Computed values

DFT-PBEsol predicts that Y2ZnIn (space group P4/mmm, tetragonal) (-1.2% uniaxial strain parallel to [001]) (remark: without LO-TO splitting) has an ω_max(Γ) of 158 cm⁻¹.

DFT-r2SCAN predicts that Nb6Cr (space group C2/m, monoclinic) (uniaxial strain ∥ [100]: +1%, transverse dimensions constant) (remark: without LO-TO splitting) has an ω_max(Γ) of 226 cm⁻¹.

DFT-PBEsol predicts that Si (space group P21/m, monoclinic) (remark: without LO-TO splitting) has an ω_max(Γ) of 543 cm⁻¹. Experiment gives Si (Fd-3m) a highest zone-centre phonon of 520 cm⁻¹ (Raman scattering).

DFT-r2SCAN gives InGaAl2Sb4 (space group I-4) (remark: without LO-TO splitting) an ω_max(Γ) of 321 cm⁻¹.

DFT-PBEsol gives Ti5MoCo4 (space group P4/mmm, tetragonal) ((110) biaxial strain, ε = +0.75%) (remark: without LO-TO splitting) an ω_max(Γ) of 333 cm⁻¹.

PET-OMat-S (machine-learned potential) gives Rb2CsKAg4Se4 (space group C2/m, monoclinic) (remark: without LO-TO splitting) an ω_max(Γ) of 165 cm⁻¹.

GFN1-xTB (tight binding) predicts that AlB3PAs3 (space group Pm, monoclinic) (remark: without LO-TO splitting) has an ω_max(Γ) of 683 cm⁻¹.

DFT-HSE06 predicts that MgScTiCSn (space group Pmmm, orthorhombic) (+0.75% uniaxial strain parallel to [010]) (remark: without LO-TO splitting) has an ω_max(Γ) of 590 cm⁻¹.

PET-OMAD-S (machine-learned potential) predicts that BaCaW2O8 (space group I-4m2) (on the lattice of BaSrW2O8) (remark: without LO-TO splitting) has an ω_max(Γ) of 943 cm⁻¹.

DFT-HSE06 gives Cd2HgSeTe2 (space group Cm) (remark: without LO-TO splitting) an ω_max(Γ) of 172 cm⁻¹.

SOGGA predicts that Sr2CaO3 (space group P-3m1, trigonal) (remark: without LO-TO splitting) has an ω_max(Γ) of 466 cm⁻¹.

PET-MAD-S 1.6+D3(BJ) (machine-learned potential) gives Rb3At2IBr3Cl3 (space group Cm, monoclinic) (remark: without LO-TO splitting) an ω_max(Γ) of 234 cm⁻¹.

DFT-r2SCAN gives MgZrTiO5 (space group Cmc21, orthorhombic) (at 2 GPa) (remark: without LO-TO splitting) an ω_max(Γ) of 765 cm⁻¹.

PET-MAD-S 1.6 (machine-learned potential) predicts that VCrB2 (space group Amm2) (at 2.5 GPa) (remark: without LO-TO splitting) has an ω_max(Γ) of 796 cm⁻¹.

DFT-PBEsol predicts that Ni2Ge (space group P63/mmc) (+1% biaxial strain in the (11-20) plane, other dimensions held) (remark: without LO-TO splitting) has an ω_max(Γ) of 291 cm⁻¹.

r²SCAN+rVV10 predicts that Mo3S5Te (space group P31m, trigonal) (remark: without LO-TO splitting) has an ω_max(Γ) of 420 cm⁻¹.

DFT-PBEsol gives MgZn3S2Te2 (space group C2, monoclinic) (remark: without LO-TO splitting) an ω_max(Γ) of 349 cm⁻¹.

DFT-r2SCAN gives Ta5Cu (space group C2/m, monoclinic) (remark: without LO-TO splitting) an ω_max(Γ) of 181 cm⁻¹.

DFT-PBEsol predicts that beta-SrCN2 (space group R-3m) (remark: without LO-TO splitting) has an ω_max(Γ) of 2045 cm⁻¹.

DFT-r2SCAN predicts that Y3Ru2In (space group P4/mmm, tetragonal) ((110) biaxial strain, ε = +2%) (remark: without LO-TO splitting) has an ω_max(Γ) of 209 cm⁻¹.

DFT-r2SCAN predicts that GaAl4N2P3 (space group I-4m2, tetragonal) ((001) biaxial strain, ε = -0.8%) (remark: without LO-TO splitting) has an ω_max(Γ) of 626 cm⁻¹.

DFT-PBEsol predicts that Cu2In2SeSTe2 (space group C2, monoclinic) (remark: without LO-TO splitting) has an ω_max(Γ) of 287 cm⁻¹.

PBEsol+D3(BJ)-ATM predicts that Na2LiN9 (space group C2/m, monoclinic) (remark: without LO-TO splitting) has an ω_max(Γ) of 2192 cm⁻¹.

PBEsol+D3 gives HgPbF6 (space group R-3) (remark: without LO-TO splitting) an ω_max(Γ) of 492 cm⁻¹.